r²SCAN gives Ba₂Pd₆InSb (R-3m) an interband imaginary permittivity ε″ at 3 eV of 8.0 and an interband imaginary permittivity ε″ at 5 eV of 4.5. r²SCAN gives SrCa₂Pt₉ (R-3m) a (ρλ)_max (worst transport axis) of 39.7 ×10⁻¹⁶ Ω m².